DFT results

## tetragonal Ga4Co5Cr [P4/mmm, No. 123], (110) face, film thickness 6.0 Å
DFT-PBEsol results
average nearest-neighbor distance: 2.394 Å
height difference between the highest and lowest nuclei in the film: 4.388 Å
closest atom–atom distance: 2.271 Å

## monoclinic HgCd2Se2Te [Cm, No. 8], neutral antisite Hg on the Cd sublattice (Hg(Cd)) (next to 2 Se and 2 Te), 36-site supercell, all Δμ = 0 relative to the elemental phases
SevenNet-0 (machine-learned potential) results
energy of formation: 0.73 eV